First-principles data

## amorphous gallium-zinc oxide (1:1 Ga:Zn), O atom (neighbours Ga at 1.82 Å (which has 4 O), Ga at 1.93 Å (5 O), Zn at 2.01 Å (4 O); 1.91 Å from the defect) at an O vacancy (charge +2; the missing O was bonded to 2 Ga and 1 Zn; nearest metals Zn at 2.1 Å, Ga at 2.1 Å, Ga at 2.5 Å, Ga at 3.1 Å and Ga at 3.7 Å)
LAK ΔSCF on r²SCAN geometries results
remark: not checked against measurements; a learned potential made the glass; includes a lasting rearrangement of the glass; without the cell's charged background, about 0.2 eV higher per unit of positive charge
oxygen 1s core-level binding energy minus its mean value in the film without defects: 0.30 eV

## SiH4* → SiH3* + H* on I-precovered, Si-terminated Mo3Si(110) (6.7 I/nm²), surface cell area 1.35 nm²
harmonic transition-state theory on r²SCAN+rVV10//rev-vdW-DF2 results
remark: the same calculation in rev-vdW-DF2 missed its lab check on clean surfaces' barriers; an adsorbed state may be short-lived; the layer rearranges into a higher form than its reference, and a lower one may exist
log10 of the forward rate constant in s⁻¹ at 200 °C: 2.1
log10 of the forward rate constant in s⁻¹ at 300 °C: 3.6
log10 of the forward rate constant in s⁻¹ at 400 °C: 4.6

## Mn at the Rh(111)/TiN(111) coincidence interface with N-terminated TiN, 1 solute per 1.00 nm², 16:13 surface unit cell match, twist angle 13.9°, TiN strain -0.4% and -0.4%
DFT-PBEsol results
remark: the same calculation in r2SCAN missed its lab check; an idealized interface, with no sites tried inside the TiN
Rice-Wang ΔW_sep per solute, solute retained on the cleaved TiN surface (< 0 embrittling): -0.20 eV

## hexagonal La2O3 in P-3m1, vacancy–Ge defect pair (VO–GeLa), charge 0, spin 1/2, on the O site with 4 La at a mean 2.39 Å, about Cs symmetry, nucleus: La with 6 O at 2.36 to 2.56 Å, 3.97 Å from the atom with the most spin, mean of 2 alike
DD-PBE0 on HSE06 geometries results
remark: this charge is never the stable one
site spin magnetisation (Voronoi-cell integration): 0.033 electrons

## monoclinic BiSbTe3 in P2/m, Au interstitial (Au(i)), atomically ordered alloy
DD-RSH-CAM results
remark: a lower state may be missing; a further charge may be stable; this method missed its lab check
upper limit of the stable charge-state range: 1 e
lowest charge state that is stable: 0.00 e

## Al2SiO5 in the amorphous state, one Kr atom, at one cell's bottleneck, in a ring of 3 Al, 3 Si and 6 O atoms, centred 2.19 Å from the nearest atom of the undisturbed glass, closest contact Kr to O 2.56 Å
transition-state theory on r²SCAN+rVV10 results
remark: not checked against measurements; a learned potential made the glass; bonds of the glass change; uncertain by an order of magnitude or more; a real film may be far more permeable
log_10 of the 25 °C dilute-gas permeability through that cell, expressed in mol s⁻¹ m⁻¹ Pa⁻¹: -75.3
log_10 of the 200 °C dilute-gas permeability through that cell, expressed in mol s⁻¹ m⁻¹ Pa⁻¹: -52.9
log_10 of the 400 °C dilute-gas permeability through that cell, expressed in mol s⁻¹ m⁻¹ Pa⁻¹: -41.5
log_10 of the 900 °C dilute-gas permeability through that cell, expressed in mol s⁻¹ m⁻¹ Pa⁻¹: -30.0

## SiH4* → SiH3* + H* over Ni/Si-terminated NiSi(111) carrying 1.9 dmap/nm², 1.54 nm² cell, dmap: 1-dimethylamino-2-propoxide
optB88-vdW//rev-vdW-DF2 results
remark: the same calculation in rev-vdW-DF2 missed its lab check on clean surfaces' barriers; an adsorbed state may be short-lived; the layer has a lower arrangement that the search missed
activation energy (Ea) relative to the adsorbed reactant state: 0.40 eV

## α-cristobalite SiO2(101) with 4.9 single silanols per nm², reaction O-H* + Si(OMe)4 → O-Si(OMe)3* + MeOH (first ligand exchange), 1.63 nm² cell
transition-state theory on r²SCAN+rVV10 results
remark: this method missed its lab check on barriers; a higher saddle may lie on the way
log10 of the rate constant (s⁻¹) for reaction from the adsorbed state at 100 °C: -1.1
log10 of the rate constant (s⁻¹) for reaction from the adsorbed state at 200 °C: 1.5
log10 of the rate constant (s⁻¹) for reaction from the adsorbed state at 300 °C: 3.3
log10 of the rate constant (s⁻¹) for reaction from the adsorbed state at 400 °C: 4.5